DFT results

When the Σ3 (55-1)/(117)[1-10] asymmetric tilt grain boundary in fcc Ir is calculated with DFT-PBEsol (remark: the same calculation in r2SCAN missed its lab check), the σGB (grain boundary energy) is 1.346 J/m^2.

When a vacancy of Ga next to a vacancy of O in InGaZnO4 (P2/m) (with its cations ordered, on the O site with 2 Ga + 2 Zn neighbours at a mean 2.03 Å, net spin 1 μB at charge +2 and 2 μB at charge +1, in a metastable form at charge +1) is calculated with r2SCAN + one-dimensional multiphonon theory with HSE06 coupling (remark: one charge is never the lowest (negative U); a lower electronic state was found; one charge would lose its carrier to a band; such values missed their lab check badly, and real capture can be far faster), the direct non-radiative multiphonon capture cross-section for holes at 300 K, defect initially in charge state +1 is 9.9e-22 cm².